Simulation summary

Within HSE06 on r2SCAN geometries, an O atom (bonded to 4 Zn; 3.46 Å from the defect) at interstitial H (charge -1; as H on metal; nearest metals Zn at 1.6 Å, Zn at 1.9 Å, In at 2.7 Å, Zn at 2.9 Å and Zn at 2.9 Å) in indium zinc oxide (amorphous, 1 In per 3 Zn) (remark: such values missed their lab check; a learned potential made the glass; usually not the lowest form at this charge; includes a lasting rearrangement of the glass) is found to have a ¹⁷O C_Q of -1.46 MHz.

Within PBEsol on r2SCAN+rVV10 geometries, S_N substitutional defect at the 180° DW on (10-10) in wz-AlN (IDB* boundary (zigzag), defect carrying charge +1, sheet density of one defect per 93 Å², wall translated with a flat profile) (remark: not checked against measurements; uncorrected for its images' field, which can attract the wall) is found to have a ΔE‡ of the domain-wall step through the defect, easier direction of 3.153 eV, an Ea for the wall step through the defect, harder direction of 3.345 eV, an overall migration barrier of the domain wall past the defect in the easier direction of 3.387 eV and a largest overall uphill energy for the domain wall to get past the defect, harder of the two directions of 3.458 eV.

The reaction CF3C2H4SH → C3H4F3S* + H* (by S-H scission, opening one of the surface's Si-N bonds) on amorphous Si3N4 with 4.3×10¹⁴ cm⁻² NH2 and 4.3×10¹⁴ cm⁻² NH (A = 1.16 nm², P = 10 Pa) was studied in transition-state theory on rev-vdW-DF2//r2SCAN+rVV10 (remark: this method missed its lab check on sticking probabilities; its edge-sharing tetrahedra may be unusually reactive; one patch of a glass that a learned potential made; the slab has a lower form; with estimated vibrations), where its decadic logarithm of the rate coefficient in s⁻¹ for reaction out of the adsorbed state at 250 °C equals 5.2.

Within r2SCAN on HSE06 geometries, a Cu_Si center in α-quartz silica (P3_221) (charge +1, spin 2, about C2 symmetry, nucleus: Cu with 4 O at 1.74 to 1.99 Å, part of the defect and with the most spin) (remark: a lower, rearranged state exists) is found to have a Voronoi spin population of the atom of 0.946 electrons.

Within B2GP-PLYP-D3(BJ)//ωB97X-D3(BJ), gaseous ZnMe(OH) (name: hydroxo(methyl)zinc) (remark: not checked against measurements; more diffuse functions might bind the anion more; the ion is at best metastable) is found to have an electron affinity (adiabatic) of -0.22 eV and a first VDE of the corresponding monoanion of 0.08 eV.

Within ωB97M-V/SMD//B3LYP-D4 with no outer waters and a literature proton hydration energy, the dissociation of [Co(C2H4NO2)(H2O)4]⁺ into [Co(C2H4NO2)(OH)(H2O)3] and H⁺ in aqueous solution (ligand, in any protonation state: glycinate) (remark: this method missed its lab check; the method's mean absolute error on like measurements is 4.1 log units) is found to have a dissociation constant (pKa, 25 °C) of 10.2 and a standard reaction Gibbs energy at 25 °C of 58.3 kJ mol⁻¹.

the surface reaction CHC(O)O_ads → CO2_ads + CH_ads over Rh(111) was studied in harmonic transition-state theory on rev-vdW-DF2 (remark: this method missed its lab check on barriers), where its log10(k1/s⁻¹), forward step, T = 200 °C equals 9.6, its log10(k1/s⁻¹), forward step, T = 300 °C equals 10.2, its log10(k1/s⁻¹), forward step, T = 400 °C equals 10.7 and its log10 of the reverse rate constant in s⁻¹ at 300 °C, per site at unit coverages equals 1.8.

The removal of one surface atom as H2O(g) on originally bare (10-10) face of wurtzite-type ZnO after uptake of 8.9 HF molecules per square nanometer (surface area of 1.34 nm² per cell) was studied in r2SCAN+rVV10 (remark: not checked against measurements; a rebuilt layer, which a real surface needn't reach; an upper bound), where its removal energy at the easiest site found, with any ligands taken from the surface equals 0.87 eV.

Within ωB97M-V//ωB97X-D3(BJ), the gas-phase ion-pair formation e⁻ + B(OiPr) → B⁻ + OiPr⁺ (rearranged) + e⁻ (remark: not checked against measurements) is found to have a reaction threshold energy from thermochemistry at 0 K of 11.64 eV.

the reaction HCOOH* → CHOH* + O* on Ru(10-15) was studied in RPBE//rev-vdW-DF2 (remark: not checked against measurements), where its ΔEr (each adsorbed species calculated separately) equals -0.57 eV.

Within CCSD(T)//PBE0-D3(BJ), the gas-phase reaction MoF5(NHMe) → MoF5 + NHMe (remark: not checked against measurements) is found to have a bond dissociation enthalpy at 298 K of 226.9 kJ mol⁻¹.

Sn on Si's site at the single Shockley stacking fault (4,2) on (0001) in SiC (P63mc) (6H polytype, Zhdanov numbers counted towards the Si face, charge 0) was studied in r2SCAN, where its Bader charge of Sn at the site nearest the fault plane equals 1.61 e, its nearest-neighbour distance of Sn at the site closest to the fault plane equals 2.086 angstrom, its Bader charge of Sn far from the fault equals 1.60 e, its distance between Sn and its closest neighboring atom, far from the fault equals 2.088 angstrom and its relaxation volume Ω_rel in the bulk-like region distant from the fault equals 9.7 Å3.

loss of a C atom from CC(C)O* to the Mo(110) surface, leaving CCO* + C* was studied in RPBE//rev-vdW-DF2 (remark: not checked against measurements), where its ΔEr (each adsorbed species calculated separately) equals -0.75 eV.

Within r2SCAN, one Cl atom replacing one O atom in amorphous In-Ga-Zn oxide (In:Ga:Zn atomic ratio 5:1:6) (at an O site with original In–O bond lengths of 2.14, 2.20 and 2.21 Å, EF at the CBM, referenced to ½Cl2 and ½O2) (remark: a learned potential made the glass; not checked against measurements; one site in one model) is found to have an energy required to form the defect in charge state +1 of 0.67 eV.

Within HSE06, fluorine ad-atom on a free-standing GaTe sheet one layer thick (remark: the same atoms are lower as another defect; not checked against measurements) is found to have a ΔHf(q = 0) vs F2 gas of -1.51 eV.

Within PBE0-D3(BJ)//ωB97X-D3(BJ), gaseous ZrFCl2⁻ (singlet, anion of: dichlorofluorozirconium) (remark: a ground state's spin is unsure) is found to have an E(triplet) − E(singlet) of 0.02 eV.